First-principles data

Compound; Space group; System; Method; E_f [eV atom⁻¹]; experimental value
MgRhGa; Pnma; nonmagnetic calculation; r²SCAN; -0.57; -
Tl3(CO3)Cl; Cm; -; PBEsol; -1.08; -
FeSbOF6; Ima2; -; r²SCAN+U; -2.33; -
Sr3Rh4Pd2Zn6; I4/mmm; -; r²SCAN+rVV10; -0.42; -
Sn; Pmma; no spin; r²SCAN; 0.13; Sn (grey, Fd-3m): formation enthalpy = -2.1 kJ/mol (relative to white Sn)
NbSeI; R3m; -; r²SCAN+D4; -0.92; -
Rb2AgP3S9; P1; -; HSEsol; -0.58; -
Mg3CdZnTe5; R3m; -; r²SCAN; -0.85; -
SrLaAlO4; I4mm; -; r²SCANh; -3.47; -
CsLiZn2Se3; P222_1; -; r²SCAN; -1.08; -
NaAlH4; I4_1/a; -; PBE; -0.14; formation enthalpy = -27 kcal/mol, or -0.195 eV/atom (298 K)
K2Li2GeS4; C222; -; HSE06; -1.18; -
Fe2RhAu2; I4/mmm; -; r²SCAN; -0.01; -
double perovskite Ba2CaTeO6; -; -; HSEsol; -2.54; -
Ba2SrCl6; Immm; -; r²SCAN+rVV10; -2.98; -
Li4Ba3N; P6_3/m; -; r²SCAN; -0.15; -
NbBAs; P6_3/mmc; -; PBE; 0.56; -
CsMnFeAs2; Cccm; -; r²SCAN; -0.55; -
RbLu2TaO6; P2_1/m; -; r²SCAN+rVV10; -3.28; -
Mn3Fe2O6; C2/m; -; r²SCAN+U; -1.79; -
fluorite ZrO2; -; -; HSE06; -3.54; ZrO2 (phase not stated): formation enthalpy = -1097 kJ/mol (298 K)
B3O4Cl; C2; -; r²SCAN+rVV10; -2.33; -
EuIr3B2; P6/mmm; -; r²SCAN; -0.65; -
Cu2ZnTcO6; Fmmm; -; r²SCAN; -1.19; -
Ti3Be5; P4/mmm; -; r²SCAN; -0.10; -
KAgC2O5; P-1; -; r²SCANh; -1.35; -
TiSi2O6; C2/c; -; r²SCANh; -3.11; -
HfSbNS; P-1; -; PBE; -1.00; -
AgAuCl4; C2/c; -; PBE; -0.43; -
Sr2BiRuO6; C2/m; -; r²SCAN; -2.03; -
Fe3(H2PO4)(PO4)(OH)5·H2O; Cm; -; r²SCAN+U+rVV10; -1.59; -
ScV6Ge4Sb2; P6/mmm; -; r²SCAN; -0.38; -